| formula | symmetry | theory | result |
|---|---|---|---|
| BaSr2RuO6 | P21/c | r2SCAN meta-GGA | states at the Fermi level per eV per atom of its element (Ba 5d) 0.042; states at the Fermi level per eV per atom of its element (Sr 4d) 0.069; states at the Fermi level per eV per atom of its element (Ru 4d) 1.43; states at the Fermi level per eV per atom of its element (O 2p) 0.33 |
| Sr2C2At | C2/c, #15 | r2SCAN+rVV10 | states at the Fermi level per eV per atom of its element (Sr 4d) 0.83; states at the Fermi level per eV per atom of its element (C 2p) 0.39; states at the Fermi level per eV per atom of its element (At 6p) 0.046 |
| AgSnTeS4 | Imma, #74 | r2SCAN meta-GGA | states at the Fermi level per eV per atom of its element (Ag 4d) 0.040; states at the Fermi level per eV per atom of its element (Sn 5s) 0.62; states at the Fermi level per eV per atom of its element (Sn 5p) 0.026; states at the Fermi level per eV per atom of its element (Te 5s) 0.002; states at the Fermi level per eV per atom of its element (Te 5p) 0.24; states at the Fermi level per eV per atom of its element (S 3p) 0.31 |
| MgTiCu4Zn2 | P4/mmm | r2SCAN meta-GGA | states at the Fermi level per eV per atom of its element (Ti 3d) 1.69; states at the Fermi level per eV per atom of its element (Cu 3d) 0.11; states at the Fermi level per eV per atom of its element (Zn 3d) 0.009 |
| LaPtSi3 | I4mm, #107 | r2SCAN meta-GGA | states at the Fermi level per eV per atom of its element (La 5d) 0.23; states at the Fermi level per eV per atom of its element (La 4f) 0.098; states at the Fermi level per eV per atom of its element (Pt 5d) 0.13; states at the Fermi level per eV per atom of its element (Si 3p) 0.19 |
| Cr2RhTe6 | P-31m, #162 | r2SCAN+rVV10 | states at the Fermi level per eV per atom of its element (Cr 3d) 0.31; states at the Fermi level per eV per atom of its element (Rh 4d) 0.54; states at the Fermi level per eV per atom of its element (Te 5s) 0.011; states at the Fermi level per eV per atom of its element (Te 5p) 0.50 |
| Y3N2S | P63/mmc, #194 | r2SCAN meta-GGA | states at the Fermi level per eV per atom of its element (Y 4d) 0.34; states at the Fermi level per eV per atom of its element (N 2p) 0.028; states at the Fermi level per eV per atom of its element (S 3p) 0.030 |
| Hf3VFe4 | P4/mmm, #123 | r2SCAN meta-GGA | states at the Fermi level per eV per atom of its element (Hf 5d) 0.30; states at the Fermi level per eV per atom of its element (V 3d) 0.46; states at the Fermi level per eV per atom of its element (Fe 3d) 0.61 |
| MnPdAs | Pnma, #62 | r2SCAN meta-GGA | states at the Fermi level per eV per atom of its element (Mn 3d) 0.094; states at the Fermi level per eV per atom of its element (Pd 4d) 0.21; states at the Fermi level per eV per atom of its element (As 4s) 0.042; states at the Fermi level per eV per atom of its element (As 4p) 0.32 |
| HgGeSe | C2/m, #12 | r2SCAN+rVV10 | states at the Fermi level per eV per atom of its element (Hg 5d) 0.002; states at the Fermi level per eV per atom of its element (Ge 4s) 0.031; states at the Fermi level per eV per atom of its element (Ge 4p) 0.10; states at the Fermi level per eV per atom of its element (Se 4p) 0.061 |
| Sr2PtSbN | P4/mmm, #123 | r2SCAN+rVV10 | states at the Fermi level per eV per atom of its element (Sr 4d) 0.099; states at the Fermi level per eV per atom of its element (Pt 5d) 0.34; states at the Fermi level per eV per atom of its element (Sb 5s) 0.012; states at the Fermi level per eV per atom of its element (Sb 5p) 0.38; states at the Fermi level per eV per atom of its element (N 2p) 0.32 |
| Ti5NbSn2 | I4/mmm | r2SCAN meta-GGA | states at the Fermi level per eV per atom of its element (Ti 3d) 0.93; states at the Fermi level per eV per atom of its element (Nb 4d) 0.47; states at the Fermi level per eV per atom of its element (Sn 5s) 0.010; states at the Fermi level per eV per atom of its element (Sn 5p) 0.25 |